First-principles data

Task: estimate the HSE06 on r2SCAN geometries result for an O atom (bonded to 2 In and 1 Ga; 2.39 Å from the defect) at an O vacancy (charge +2; the missing O was bonded to 1 In, 1 Ga and 1 Zn; nearest metals Ga at 2.0 Å, Zn at 2.1 Å, In at 2.3 Å, Ga at 2.6 Å and Ga at 3.3 Å) in amorphous InGaZnO4 of low density (5.53 g/cm³) (remark: such values missed their lab check; a learned potential made the glass; includes a lasting rearrangement of the glass).
Answer: electric quadrupole coupling constant C_Q of the O-17 nucleus 5.96 MHz